Calculated properties

Task: estimate the r2SCAN-D4//ωB97X-D3(BJ) result for the gas-phase protolysis MoCp(CO)2(NO) + HCOOH → Mo(HCOO)(CO)2(NO) + CpH (remark: the same calculation in ωB97M-V missed its lab check on activation energies).
Answer: ΔH‡ (298 K, singlet path, vs. separated reactants) 101.6 kJ/mol

Task: estimate the ωB97M-V//ωB97X-D3(BJ) result for the gas-phase protolysis Al(CH3)2Cl + HI → Al(CH3)ClI + CH4 (remark: this method missed its lab check on activation energies).
Answer: ΔH‡ (298 K, singlet path, vs. separated reactants) 18.9 kJ/mol

Q: What does rev-vdW-DF2//PBE0-D3(BJ) give for the gas-phase reaction CH3CH2I → C2H4 + HI (remark: the same calculation in ωB97M-V missed its lab check on main-group barriers)?
A: The ΔH‡(298 K), single step is 186.6 kJ/mol.

Task: estimate the CCSD(T)//PBE0-D3(BJ) result for the gas-phase reaction AsBr3 + H2O → AsBr2(OH) + HBr (remark: not checked against measurements; the barrier from the reactants' complex may be much higher).
Answer: enthalpy of activation at 298 K (one step, relative to separated reactants) 67.2 kJ/mol

Task: estimate the r2SCAN-D4//ωB97M-V result for the gas-phase reaction RuCpEt(CO)2 + SiH4 → RuCpH(CO)2 + SiH3Et (remark: not checked against measurements; the program warned about an electronic state; oxidative addition wasn't searched).
Answer: enthalpy of activation at 298 K (one step, relative to separated reactants) 291.6 kJ/mol

Q: What does ωB97M-V//PBE0-D3(BJ) give for the gas-phase reaction Co(acac)3 + H2 → CoH(acac)2 + Hacac (acac: acetylacetonato) (remark: not checked against measurements; oxidative addition wasn't searched)?
A: The enthalpy of activation at 298 K (one step, relative to separated reactants) is 176.6 kJ/mol, the Gibbs free energy of activation at 298 K and 1 bar (one step, relative to separated reactants) is 201 kJ/mol, the Gibbs free energy of activation at 500 K and 1 bar (one step, relative to separated reactants) is 218 kJ/mol and the Gibbs free energy of activation at 700 K and 1 bar (one step, relative to separated reactants) is 235 kJ/mol.

Task: estimate the r2SCAN-D4//ωB97X-D3(BJ) result for the gas-phase reaction MoCl5 + HI → MoCl4I + HCl (remark: the same calculation in ωB97M-V missed its lab check on activation energies).
Answer: Δ‡H at 298 K (doublet PES, referenced to separated reactants) 9.9 kJ/mol

Q: What does r2SCAN-D4//PBE0-D3(BJ) give for the gas-phase reaction Si2Cl6 + NH3 → SiCl3(NH2) + SiHCl3 (remark: not checked against measurements; the barrier from the reactants' complex may be much higher)?
A: The enthalpy of activation at 298 K (one step, relative to separated reactants) is 125.1 kJ/mol.

Q: What does r2SCAN-D4//ωB97X-D3(BJ) give for the gas-phase ligand exchange Al(CH3)3 + Si2H6 → AlH(CH3)2 + CH3SiH2SiH3 (remark: not checked against measurements)?
A: The ΔH‡ (298 K, singlet path, vs. separated reactants) is 73.8 kJ/mol.

Task: estimate the CCSD(T)//PBE0-D3(BJ) result for the gas-phase reaction IrHBr2 → IrBr + HBr (remark: not checked against measurements; the saddle lies below the separated products; the program warned about an electronic state).
Answer: one-step activation enthalpy at 298 K 115.2 kJ/mol

Q: What does ωB97M-V//PBE0-D3(BJ) give for the gas-phase reaction ZnEt2 + NH3 → ZnEt(NH2) + C2H6 (remark: not checked against measurements; the barrier from the reactants' complex may be much higher)?
A: The enthalpy of activation at 298 K (one step, relative to separated reactants) is 107.4 kJ/mol, the Gibbs free energy of activation at 298 K and 1 bar (one step, relative to separated reactants) is 150 kJ/mol, the Gibbs free energy of activation at 500 K and 1 bar (one step, relative to separated reactants) is 180 kJ/mol and the Gibbs free energy of activation at 700 K and 1 bar (one step, relative to separated reactants) is 209 kJ/mol.

Task: estimate the RPBE//ωB97M-V result for the gas-phase reaction Ni(Me-amd)2 → NiH(Me-amd) + CH3NC(CH3)NCH2 (Me-amd: N,N'-dimethylacetamidinate) (remark: the same calculation in ωB97M-V missed its lab check on main-group barriers; the saddle lies below the separated products; a bond opens before this saddle, over an unknown barrier; the products need a change of spin).
Answer: ΔH‡(298 K), single step 110.1 kJ/mol